DFT results

1. VPt2Se6 (P-3m1): rev-vdW-DF2 net magnetization 0.1 μ_B/atom